First-principles data

Crystal  Case  Method  Remark  Quadrupole coupling constant eQV_zz/h for titanium-47 [MHz]
rutile (TiO₂)  iridium substituting for titanium, charge +3, spin 1, about D2h symmetry, nucleus: Ti with 6 O at 1.84 to 2.10 Å, 3.08 Å from the atom with the most spin, mean of 2 alike  DD-PBE0 on HSE06 geometries  not checked against measurements; the ground state is unsure  11.8